Within DD-r2SCANH, Be2SiCN4 in I-42m is found to have an offset of the lowest direct gap above the band gap computed with DD-r²SCANH of 0.00 eV.
AuIr9Zr6Hf4Ge2Sb8 in Cm was studied in DD-r2SCANH with spin-orbit coupling, where its offset of the lowest direct gap above the band gap computed with DD-r²SCANH equals 0.04 eV.
Within DD-r2SCANH, beta-NaFeO2-type magnesium silicon nitride is found to have an offset of the lowest direct gap above the band gap computed with DD-r²SCANH of 0.45 eV.
ZrRaO3 in Pm-3m was studied in DD-r2SCANH with spin-orbit coupling, where its offset of the lowest direct gap above the band gap computed with DD-r²SCANH equals 0.02 eV.
bismuth sulphide in P2_1/m was studied in DD-r2SCANH with spin-orbit coupling, where its offset of the lowest direct gap above the band gap computed with DD-r²SCANH equals 0.20 eV.
MgAg2Te2 in Fdd2 was studied in DD-r2SCANH with spin-orbit coupling, where its offset of the lowest direct gap above the band gap computed with DD-r²SCANH equals 0.00 eV.
Cd2YKTe4 in P-3m1 was studied in DD-r2SCANH with spin-orbit coupling, where its offset of the lowest direct gap above the band gap computed with DD-r²SCANH equals 0.03 eV.
Within DD-r2SCANH with spin-orbit coupling, rock-salt magnesium selenide is found to have an offset of the lowest direct gap above the band gap computed with DD-r²SCANH of 0.98 eV.
Within DD-r2SCANH with spin-orbit coupling, NbSnBaKO6 in F-43m is found to have an offset of the lowest direct gap above the band gap computed with DD-r²SCANH of 0.00 eV.
spinel-like lithium cobalt dioxide was studied in DD-r2SCANH, where its offset of the lowest direct gap above the band gap computed with DD-r²SCANH equals 0.00 eV.
Within DD-r2SCANH with spin-orbit coupling, VBiTeO6 in P2_12_12 is found to have an offset of the lowest direct gap above the band gap computed with DD-r²SCANH of 0.12 eV.
AlSi2ON3 in P2_1/m was studied in DD-r2SCANH, where its offset of the lowest direct gap above the band gap computed with DD-r²SCANH equals 0.00 eV.